According to TASK, pseudomorphic Al₀.₅Ga₀.₅N on GaN(0001) (interface 1, Ga-face GaN(0001)/Al₀.₅Ga₀.₅N) (remark: the alloy is an ordered stand-in; the same calculation in HSE06 missed its lab check) has a valence band offset (VBM of GaN less that of Al0.5Ga0.5N) of 0.37 eV.